First-principles data

formula, symmetry, case, theory, density of states within about 0.4 eV of the Fermi level [states/eV per atom]
Y2PtAl6Ge4 (yttrium platinum aluminum germanide), R-3m, -, r2SCAN+SOC, 0.215
Y4Co4Ga intermetallic, C2/m, "neutral Co self-interstitial (Co_i), 27-atom simulation cell", PBEsol, 1.055
YSi2, P6/mmm, -, HSE06, 0.461
MgSc2Ru4Al intermetallic, P4/mmm, "neutral Mg vacancy (VMg), 32-atom simulation cell", HSE06, 0.744